crystal  space group  system  method  remark  result
amorphous In-Ga-Zn oxide (In:Ga:Zn = 1:4:1)  -  Ga atom (bonded to 6 O; 4.00 Å from the defect) at interstitial H (charge -1; as a hydroxyl; nearest metals Ga at 2.4 Å, Ga at 2.6 Å, Zn at 2.7 Å, Ga at 2.8 Å and In at 3.0 Å)  DFT-r2SCAN  such values missed their lab check; a learned potential made the glass; it may ionize in a larger cell; metals trap two of the electrons, and in HSE06 such forms are almost never as stable as charge +1  ⁷¹Ga NMR quadrupolar coupling parameter C_Q 9.2 MHz; η (EFG) 0.82
NbBr$_{5}$ + BCl$_{3}$ → NbBr$_{4}$Cl + BBrCl$_{2}$ TS (ligand exchange, gas phase)  -  singlet path, step 2 of 2  ωB97X-D3(BJ)  -  Nb–Br distance (bond broken in the reaction) 2.84 Å; Mayer bond order of the Nb–Br bond broken in the reaction 0.46; B–Cl distance (bond broken in the reaction) 2.43 Å; Mayer bond order of the B–Cl bond broken in the reaction 0.31; d(Nb–Cl) for the bond formed by the reaction 2.40 Å; MBO(Nb–Cl) for the bond formed during the reaction 0.89
α-quartz silica  -  S–vacancy defect pair (SO–VO), charge +1, spin 1/2, about C1 symmetry  PBEsol on HSE06 geometries  this charge is never the stable one  total spin population on the O atoms 0.22 electrons; total spin population on the S atoms 0.11 electrons; total spin population on the Si atoms 0.67 electrons
the aqueous cleavage of the Si-O bond of Si(CH3)2(OH)-OSi(OH)3 (a cluster model of a low-k organosilicate) by H3PO4 with H3O⁺  -  3 further explicit waters, etchant at 1 mol/L, its parts already together, associative path  r²SCAN-D4/SMD//B3LYP-D4  this method missed its lab check  largest free energy barrier at 25 °C measured from the reactants or any preceding minimum 94.8 kJ mol⁻¹; base-10 logarithm of the per-bond Eyring rate in s⁻¹ at 25 °C and a pre-associated etchant concentration of 1 mol L⁻¹ -3.8
amorphous phase of Si$_{2}$N$_{2}$O  -  reaction Si-O + CH3OH → Si-OCH3 + H-O of one molecule with one Si-O bond, at one 1.64 Å bond picked as typical, with the attacked Si bonded to 1 O and 3 N, and the leaving O to 2 Si at an angle of 114° to the bond, before the molecule comes  r²SCAN+rVV10  a learned potential made the glass  net Bader charge of the silicon atom under attack 3.15 e; q$_{Bader}$(leaving O) -1.63 e
cubic cobalt aluminide  Pm$\bar{3}$m  He$_{\mathrm{i}}$ diffusion, under 1 bar of He, as if the solution stayed dilute and no compound formed  RPBE + harmonic transition-state theory on rescaled r²SCAN geometries and vibrations  not checked against measurements; run without spin, though r2SCAN would give the crystal moments; the barrier differs much at the rougher settings that chose the path  log₁₀ of the permeability Φ (atoms m⁻¹ s⁻¹) at 100 °C -62.6; log₁₀ of the permeability Φ (atoms m⁻¹ s⁻¹) at 400 °C -27.2; log₁₀ of the permeability Φ (atoms m⁻¹ s⁻¹) at 800 °C -10.7
non-crystalline Ga-Zn oxide of metal composition Ga:Zn = 2:1  -  Ga atom (bonded to 4 O; 3.61 Å from the defect) at interstitial H (charge +1; as a hydroxyl; nearest metals Ga at 2.3 Å, Zn at 2.6 Å, Zn at 2.6 Å, Ga at 3.1 Å and Zn at 3.1 Å)  DFT-r2SCAN  not checked against measurements; a learned potential made the glass; without the cell's charged background, about 0.2 eV higher per unit of positive charge; with the core hole its sign may differ  initial-state chemical shift of the Ga 1s binding energy from its mean in the defect-free film -0.58 eV; initial-state Ga 1s core-level binding energy shift relative to the same atom in the defect-free structure -0.07 eV
the gas-phase dissociation ZrCl4(PH3) → ZrCl3(PH3) + Cl  -  -  CCSD(T)//ωB97X-D3(BJ)  not checked against measurements  ΔE$_{diss}$(0 K) 4.72 eV